DFT results

compound, space group, system, method, remark, surface energy referenced to the bulk and molecular H2 [J/m²]
diamond-cubic germanium, -, "(001) slab, film thickness: 15.6 Å, termination: H", DFT (PBEsol), -, 0.605
Si3Ge2Sn, "P3m1, No. 156", "(11-20) slab, film thickness: 6.0 Å, termination: H", DFT (PBEsol), -, 0.209
diamond cubic silicon, "Fd-3m, No. 227", "(111) slab, film thickness: 18.8 Å, termination: H", revPBE, doubtful: it includes the strain energy of another functional's geometry, 0.126
SnSi2Ge3, "P3m1, No. 156", "(11-20) slab, film thickness: 8.1 Å, termination: H", PET-OMAD-S (machine-learned potential), -, 0.206
ordered Sn0.75Si0.25, "P3m1, No. 156", "(11-20) slab, film thickness: 4.4 Å, termination: H", PET-OMAD-S (machine-learned potential), -, 0.356
ordered Sn0.5Ge0.5, "R-3m, No. 166", "(0001) slab, film thickness: 7.1 Å, termination: H", PET-OMat-S (machine-learned potential), -, 0.351
4H-SiC, P63mc, "(10-10) surface, 8.0 Å film, hydrogen-capped", DFT (PBEsol), -, -0.005
Si3CGe2, I-4m2, "(100) surface, 3.7 Å film, hydrogen-capped", PET-MAD-S 1.6 (machine-learned potential), -, -0.006
ordered Si0.5Ge0.5, "Pmma, No. 51", "(100) slab, film thickness: 9.8 Å, termination: H", DFT (PBEsol), -, 0.261
GeSi5, "P3m1, No. 156", "(11-20) slab, film thickness: 3.9 Å, termination: H", PET-OMAD-S (machine-learned potential), -, 0.160
SiGe5, "I-4m2, No. 119", "(100) slab, film thickness: 8.0 Å, termination: H", DFT (PBEsol), -, 0.338
SnSi3, P3m1, "(11-20) surface, 6.0 Å film, hydrogen-capped", DFT (PBEsol), -, 0.152
α-Sn, Fd-3m, "(001) surface, 11.6 Å film, hydrogen-capped", DFT (PBE), -, 0.651
ordered Ge0.75Si0.25, "C2/m, No. 12", "(100) slab, film thickness: 19.5 Å, termination: H", r2SCAN meta-GGA, -, 0.302
ordered Si0.5Sn0.5, "Pmma, No. 51", "(001) slab, film thickness: 12.2 Å, termination: H", DFT (PBE), -, 0.836
ordered Sn0.25Si0.25Ge0.5, "R3m, No. 160", "(11-20) slab, film thickness: 8.2 Å, termination: H", DFT (PBEsol), -, 0.234